With rev-vdW-DF2, we obtain for the phase change PbBr$_{2}$ (solid) → PbBr$_{2}$ (gas) (chain structure, space group Pnma, 4 formula units per primitive cell) (remark: this method missed its lab check on differences between like compounds) a ZPE(gas) − ZPE(crystal) of -1.5 kJ mol⁻¹.
Calculations on the etch step (*Ge)Ge(OH)3 + H2O(g) + H2O(g) → *GeH + Ge(OH)4(g) + H2O(g) (H2O breaking the last Ge-Ge back bond, with a second H2O as the proton's relay; once the site has reacted with 2 H2O) on Si$_{0.5}$Ge$_{0.5}$(100) 2×1 with a single H bonded to each dimer atom (lateral cell area of 1.22 nm²) with r2SCAN+rVV10 (remark: one random arrangement of the alloy) yield a Ge-O separation at the saddle point (bond formed in the reaction) of 1.91 angstrom, an O-H separation at the saddle point (bond formed in the reaction) of 1.40 angstrom, a Ge-H separation at the saddle point (bond formed in the reaction) of 4.14 angstrom, an O-H distance at the transition state, a bond that the reaction breaks, shorter of two of 0.97 angstrom, an O-H interatomic distance at the saddle point, longer of two bonds the reaction breaks of 1.06 angstrom and a Ge-Ge interatomic distance at the saddle point, a bond the reaction breaks of 3.24 angstrom.
With rev-vdW-DF2, we obtain for the reaction Ti(HN(CH3)2)(N(CH3)2)(NH)* → Ti(N(CH3)2)(NH)* + HN(CH3)2* on N/Ti-terminated TiN(100) (remark: this method missed its lab check) an E$_{a}$ from the adsorbed reactant of 0.68 eV.
Calculations on gaseous IrOCl2 (name: dichlorooxoiridium) with B2GP-PLYP-D3(BJ)//ωB97X-D3(BJ) (remark: not checked against measurements; includes a large, rough spin-orbit shift; spin-contaminated) yield a VEA of 2.35 eV.
Calculations on Si(111):Cl with one Cl on every top-layer Si atom, plus 5.2 adsorbed Cl per nm² (lateral cell area of 1.15 nm²) with HSE06//r2SCAN+rVV10 (remark: a rebuilt layer, which a real surface needn't reach; r2SCAN+rVV10 missed its lab check on level shifts) yield a vacuum-referenced VBM of the slab's upper half of -6.54 eV and a LUMO level of the upper half of the slab relative to vacuum of -4.86 eV.
Calculations on the (10-11) surface of VSi$_{2}$ in P6$_{2}$22, no. 180 (outer planes as cut: Si/Si2/Si/VSi at depths of 0.0/0.6/1.2/1.7 Å) with r2SCAN+rVV10//rev-vdW-DF2 (remark: not checked against measurements) yield a specific surface energy (at mid-range chemical potentials) of 2.51 J/m².
Calculations on an O atom (neighbours Ga at 1.91 Å (which has 4 O), Ga at 1.94 Å (4 O), In at 2.20 Å (5 O), Zn at 2.24 Å (4 O); 3.59 Å from the defect) at an O vacancy (charge 0; the missing O was bonded to 1 In, 1 Ga and 2 Zn; nearest metals Ga at 1.7 Å, Zn at 1.8 Å, Zn at 2.3 Å, In at 2.4 Å and Zn at 3.2 Å) in amorphous InGaZnO4 (1 eV broadening, energy scale calibrated to ZnO's measured peak) with LAK with a full core hole on r2SCAN geometries (remark: not checked against measurements; a learned potential made the glass) yield a X-ray absorption cross-section σ at O K-edge peak 1 of 3 of 1.57 Mb, an oxygen K-edge photoabsorption cross section at peak 2 of 3 of 0.80 Mb and an oxygen K-edge X-ray absorption cross section at peak 3 of 3 of 0.40 Mb.
With r2SCAN+rVV10 with HSE06 band edges, we obtain for $\mathrm{P_{Mo}}$ in rhombohedral MoS$_{2}$ (best-case growth conditions for incorporation, μ_P = -0.33 eV and μ_Mo = -2.66 eV with the elemental standard states as zero) (remark: an unsure finite-size correction; not checked against measurements) an E$_{form}$ at the VBM (q = -3) of 6.81 eV.
With rev-vdW-DF2, we obtain for a layer of atomic O on the Ir(111) surface (O coverage of 10.3 atoms/nm²) (remark: this method missed its lab check on pure metals) a mean adsorption energy per O atom (O taken from gaseous H2O minus H2, negative if exothermic) of 0.81 eV.
With r2SCAN + dilute-defect thermodynamics, we obtain for $\mathrm{V_{Al}}$ in Ni$_{2}$Al$_{3}$ in P-3m1, no. 164 (Al sublattice, 2d sites) (remark: not checked against measurements) an effective energy of formation of the defect at low temperature, stoichiometric crystal of 3.00 eV.
With LC-ωPBE-D3(BJ)/SMD//B3LYP-D4 with no outer waters, we obtain for the aqueous conversion of [Ag(SO4)(H2O)3]⁻ (distorted tetrahedral, singlet, ligand bound by 1 sulfuryl O) to [Ag(SO4)(H2O)]⁻ (linear, singlet, ligand bound by 1 sulfuryl O) (balanced by liquid water; ligand, in any protonation state: sulfate) (remark: not checked against measurements; a structure keeps a stray imaginary mode) a standard free energy change ΔG° at 25 °C of -7.7 kJ mol⁻¹.
Calculations on $\mathrm{As_{i}}$ in Ge with DD-RSH-CAM yield a shortest As–Ge separation, defect charge +1 of 2.42 angstrom and a shortest As–Ge separation, defect charge -1 of 2.29 angstrom.
With r2SCAN with HSE06 band edges, we obtain for $\mathrm{Pd_{Al}}$ in α-Al$_{2}$O$_{3}$ in R-3c, no. 167 (best-case growth conditions for incorporation, μ_Pd = -0.09 eV and μ_Al = -6.62 eV with the elemental standard states as zero) (remark: an unsure finite-size correction; not checked against measurements) an E$_{form}$ at the VBM (q = -3) of 18.68 eV.
With ωB97M-V without VV10//ωB97X-D3(BJ), we obtain for gaseous C2F5CN (name: pentafluoropropionitrile) a net dipole moment of 1.42 D and a mean static electronic polarisability of 6.74 Å³.
With PBEsol + transition-state theory with r2SCAN vibrations, we obtain for TiSi2 in Cmcm (0.2 at.% excess Si) (remark: the same calculation in r2SCAN missed its lab check on diffusion in compounds; leaves out a mechanism that could be faster; a lower path may exist) an E$_{a}$ of the formula-unit net-transport diffusivity (not tracer) at 300 °C, ∥ c of 3.86 eV, a common logarithm of the c-axis net-transport diffusivity (not the tracer value) of whole formula units in cm²/s at 100 °C of -52.0, a common logarithm of the c-axis net-transport diffusivity (not the tracer value) of whole formula units in cm²/s at 300 °C of -33.9 and a common logarithm of the c-axis net-transport diffusivity (not the tracer value) of whole formula units in cm²/s at 400 °C of -28.8.
Calculations on the elementary step CH$_{3}$C(CH$_{2}$)OH* + * → CH$_{3}$C(CH)OH* + H* on Cu(111) with optB88-vdW//rev-vdW-DF2 (remark: not checked against measurements) yield a reaction energy relative to isolated adsorbed species, without coadsorbate interactions of 0.59 eV.